Computed values

Task: estimate the HSE06 result for Li3PaGe2Se6 (space group C2/m).
Answer: theoretical minimum direct band gap 1.87 eV, theoretical band gap with SOC 1.63 eV and theoretical SOC-corrected minimum direct gap 1.72 eV

Q: What does r2SCAN give for EuAl (space group Pmmn)?
A: The bulk modulus K is 39 GPa.

Task: estimate the r2SCAN result for Pd9InGa2 (space group P4/mmm).
Answer: first-neighbor distance r(Pd–Ga) 2.73 Å, smallest palladium–palladium separation d_min 2.73 Å and first-neighbor distance r(Pd–In) 2.78 Å

Task: estimate the r2SCAN result for Rh5SnAs (space group P4/mmm).
Answer: Rh 4d PDOS at EF (states/eV/Rh atom) 1.05, Sn 5s PDOS at EF (states/eV/Sn atom) 0.12, Sn 5p PDOS at EF (states/eV/Sn atom) 0.16, As 4s PDOS at EF (states/eV/As atom) 0.013 and As 4p PDOS at EF (states/eV/As atom) 0.33